At the DFT-r2SCAN level, a Zn atom (bonded to 4 O; 3.62 Å from the defect) at an O vacancy holding two H (charge +2; as one H on metal and a hydroxyl; the missing O was bonded to 3 In and 1 Zn; nearest metals Zn at 1.8 Å, In at 2.2 Å, In at 2.3 Å, In at 2.8 Å and In at 3.0 Å) in amorphous In-Zn oxide (In:Zn = 1:1) (remark: not checked against measurements; a learned potential made the glass; without the cell's charged background, about 0.2 eV higher per unit of positive charge; with the core hole its sign may differ) shows a Zn 1s XPS binding energy shift (initial-state approximation) referenced to the mean of all Zn sites in the defect-free film of 0.38 eV and a defect-induced initial-state shift in the Zn 1s binding energy of the same atom of 0.07 eV.
According to DFT-r2SCAN, a Zn atom (bonded to 4 O and 1 H; to 4 O without the defect; 1.88 Å from the defect) at an O vacancy with one H 2.8 Å away (charge -1; as H on metal; the missing O was bonded to 1 Ga and 2 Zn; the metals nearest to the vacant site are Zn at 1.5 Å, Ga at 1.6 Å, Zn at 1.9 Å, Zn at 3.2 Å and Zn at 3.5 Å) in non-crystalline Ga-Zn oxide of metal composition Ga:Zn = 1:5 (remark: not checked against measurements; a learned potential made the glass; metals trap two of the electrons, and in HSE06 such forms are almost never as stable as charge +1; without the cell's charged background, about 0.2 eV higher per unit of positive charge; with the core hole its sign may differ) has a Zn 1s XPS binding energy shift (initial-state approximation) referenced to the mean of all Zn sites in the defect-free film of 0.04 eV and a defect-induced initial-state shift in the Zn 1s binding energy of the same atom of 0.13 eV.
According to DFT-r2SCAN, a Zn atom (bonded to 4 O; to 5 O without the defect; 2.47 Å from the defect) at an O vacancy (charge 0; the missing O was bonded to 2 Ga and 2 Zn; nearest metals Ga at 1.5 Å, Ga at 1.6 Å, Zn at 2.5 Å, Zn at 2.8 Å and Zn at 3.3 Å) in amorphous multicomponent oxide with In, Ga and Zn cations in a mole ratio of 1:1:4 (remark: not checked against measurements; a learned potential made the glass; includes a lasting rearrangement of the glass; with the core hole its sign may differ) has a Zn 1s XPS binding energy shift (initial-state approximation) referenced to the mean of all Zn sites in the defect-free film of 0.06 eV and a defect-induced initial-state shift in the Zn 1s binding energy of the same atom of 0.15 eV.
At the DFT-r2SCAN level, a Zn atom (bonded to 3 O and 1 H; to 5 O without the defect; 1.73 Å from the defect) at an O vacancy holding one H (charge -1; as H on metal; the missing O was bonded to 1 Ga and 3 Zn; nearest metals Zn at 1.9 Å, Zn at 2.0 Å, Ga at 2.1 Å, Zn at 2.7 Å and Ga at 2.8 Å) in amorphous multicomponent oxide with In, Ga and Zn cations in a mole ratio of 1:3:6 (remark: not checked against measurements; a learned potential made the glass; metals trap two of the electrons, and in HSE06 such forms are almost never as stable as charge +1; without the cell's charged background, about 0.2 eV higher per unit of positive charge; with the core hole its sign may differ) shows a Zn 1s XPS binding energy shift (initial-state approximation) referenced to the mean of all Zn sites in the defect-free film of 0.07 eV and a defect-induced initial-state shift in the Zn 1s binding energy of the same atom of 0.46 eV.
According to DFT-r2SCAN, a Zn atom (bonded to 4 O; 2.54 Å from the defect) at interstitial H (charge +1; as a hydroxyl; nearest metals Ga at 2.4 Å, Zn at 2.5 Å, In at 2.6 Å, In at 2.8 Å and Zn at 3.4 Å) in amorphous In-Ga-Zn oxide (In:Ga:Zn = 1:4:1) (remark: not checked against measurements; a learned potential made the glass; without the cell's charged background, about 0.2 eV higher per unit of positive charge; with the core hole its sign may differ) has a Zn 1s XPS binding energy shift (initial-state approximation) referenced to the mean of all Zn sites in the defect-free film of 0.05 eV and a defect-induced initial-state shift in the Zn 1s binding energy of the same atom of 0.20 eV.
According to DFT-r2SCAN, a Zn atom (bonded to 4 O; 3.78 Å from the defect) at an O vacancy with one H 3.4 Å away (charge -1; as H on metal; the missing O was bonded to 4 Zn; the metals nearest to the vacant site are In at 1.8 Å, Zn at 1.9 Å, Zn at 1.9 Å, Zn at 2.7 Å and Zn at 3.1 Å) in non-crystalline In-Zn oxide of metal composition In:Zn = 1:3 (remark: not checked against measurements; a learned potential made the glass; it may ionize in a larger cell; metals trap two of the electrons, and in HSE06 such forms are almost never as stable as charge +1; without the cell's charged background, about 0.2 eV higher per unit of positive charge; with the core hole its sign may differ) has a Zn 1s XPS binding energy shift (initial-state approximation) referenced to the mean of all Zn sites in the defect-free film of 0.04 eV and a defect-induced initial-state shift in the Zn 1s binding energy of the same atom of 0.02 eV.